First-principles data

GFN1-xTB (tight binding) run on GeSi2 in P3m1 finished: B_0 = 80 GPa
PBEsol run on tetragonal Al2SrTe4 in I422, at the lattice parameters of BaAl2Te4 finished: B_0 = 20 GPa